Simulation summary

With DFT-r2SCAN, we obtain for Hf<sub>12</sub>TiAl<sub>3</sub> (No. 123) a density of states within about 0.4 eV of the Fermi level of 0.933 states/eV per atom.

Calculations on TaPtCu<sub>4</sub> (No. 216) with SOGGA yield a density of states within about 0.4 eV of the Fermi level of 0.436 states/eV per atom.

Calculations on Rh3Ni5 (Cmmm) with DFT (LDA) yield a density of states within about 0.4 eV of the Fermi level of 1.885 states/eV per atom, a spin polarisation near the Fermi level of -4.10 % and a largest spin moment on one atom of 0.180 μB.

Calculations on Pd<sub>Zn</sub> (q = 0) (next to 4 Pd and 4 Zn) in TiPdZn<sub>2</sub> (No. 216) (32 atoms per supercell) with DFT-r2SCAN yield a density of states within about 0.4 eV of the Fermi level of 0.534 states/eV per atom.

Calculations on V<sub>C</sub> (q = 0) (site 3 of 3) in SnSi<sub>5</sub>C<sub>3</sub>Ge<sub>3</sub> (No. 25) (48 atoms per supercell) with r2SCAN+SOC yield a density of states within about 0.4 eV of the Fermi level of 0.141 states/eV per atom.

Calculations on Mn<sub>Ni</sub> in BaNi<sub>2</sub>Cu<sub>3</sub> (No. 63) (1 out of 8) with DFT-PBEsol yield a density of states within about 0.4 eV of the Fermi level of 0.700 states/eV per atom, a spin polarisation near the Fermi level of -8.75 %, a net spin moment of the cell of 4.562 μB and a largest spin moment on one atom of 3.404 μB.

Calculations on ZrPd<sub>6</sub>Ga (No. 123) with DFT-HSE06 yield a density of states within about 0.4 eV of the Fermi level of 0.223 states/eV per atom.

Calculations on Ga substituting for Al (10-fold site) in LaFe4Al8 (C2/m) (1 in 16) with DFT-PBEsol yield a density of states within about 0.4 eV of the Fermi level of 0.624 states/eV per atom, a spin polarisation near the Fermi level of -32.00 %, a net spin moment of the cell of 11.24 μB and a largest spin moment on one atom of 1.555 μB.

With DFT-HSE06, we obtain for Ge<sub>Nb</sub> in cubic perovskite BaNbO<sub>3</sub> (No. 221) (1 out of 8) (remark: doubtful) a density of states within about 0.4 eV of the Fermi level of 0.218 states/eV per atom.

Calculations on Hf6CuAs2 (P31m) with DFT-HSE06 yield a density of states within about 0.4 eV of the Fermi level of 0.502 states/eV per atom.

With DFT (LDA), we obtain for Cd<sub>In</sub> in ScZr<sub>9</sub>In<sub>2</sub> (No. 123) (1 out of 8) a density of states within about 0.4 eV of the Fermi level of 1.143 states/eV per atom.

Calculations on HfZrAg (No. 129) with DFT-PBEsol yield a density of states within about 0.4 eV of the Fermi level of 0.894 states/eV per atom.

With DFT-HSE06, we obtain for Au<sub>4</sub>SnGeSb<sub>2</sub> (No. 74) a density of states within about 0.4 eV of the Fermi level of 0.381 states/eV per atom.

With HISS, we obtain for C<sub>O</sub> in tistarite (Ti<sub>2</sub>O<sub>3</sub>) (1 out of 24) (remark: doubtful: the cell isn't fully relaxed) a density of states within about 0.4 eV of the Fermi level of 0.005 states/eV per atom.

With DFT-HSE06, we obtain for MgYAu<sub>2</sub> (No. 225) a density of states within about 0.4 eV of the Fermi level of 0.461 states/eV per atom.

Calculations on Bi<sub>In</sub> in In (No. 139) (1 out of 32) with DFT-PBEsol yield a density of states within about 0.4 eV of the Fermi level of 0.412 states/eV per atom.

Calculations on O<sub>B</sub> in Fe<sub>5</sub>Al<sub>3</sub>B<sub>2</sub> (No. 127) (12.5% O-doped) with DFT-r2SCAN (remark: doubtful) yield a density of states within about 0.4 eV of the Fermi level of 0.576 states/eV per atom, a spin polarisation near the Fermi level of -18.77 %, a net spin moment of the cell of 21.32 μB and a largest spin moment on one atom of 2.524 μB.

Calculations on Ta9Mo (C2/m) with DFT-r2SCAN yield a density of states within about 0.4 eV of the Fermi level of 1.156 states/eV per atom.

Calculations on Cu substituting for Ir in V6IrNi (Pm-3) (1 in 4) with DFT-PBEsol yield a density of states within about 0.4 eV of the Fermi level of 1.115 states/eV per atom.

With DFT-HSE06, we obtain for V<sub>Rh</sub> (q = 0) (next to 10 Rh and 2 Ru) in RuRh<sub>7</sub> (No. 225) (32 atoms per supercell) a density of states within about 0.4 eV of the Fermi level of 0.949 states/eV per atom.

Calculations on Gd<sub>Zr</sub> in AlB2-type ZrB<sub>2</sub> (1 out of 8) with DFT (LDA) yield a density of states within about 0.4 eV of the Fermi level of 0.112 states/eV per atom, a spin polarisation near the Fermi level of -1.38 %, a net spin moment of the cell of 6.971 μB and a largest spin moment on one atom of 6.891 μB.

Calculations on Cu<sub>Pd</sub> (next to 2 Au and 10 Pd) in Pd<sub>7</sub>Au (No. 225) (1 out of 28) with DFT-r2SCAN yield a density of states within about 0.4 eV of the Fermi level of 1.423 states/eV per atom.

Calculations on V<sub>Cu</sub> (q = 0) (next to 8 Au and 6 Cu) in MgAu<sub>5</sub>Cu<sub>4</sub> (No. 123) (40 atoms per supercell) with DFT-PBEsol yield a density of states within about 0.4 eV of the Fermi level of 0.295 states/eV per atom.

Calculations on MgSc<sub>5</sub>Ni<sub>6</sub> (No. 71) with r2SCAN+rVV10 yield a density of states within about 0.4 eV of the Fermi level of 0.632 states/eV per atom.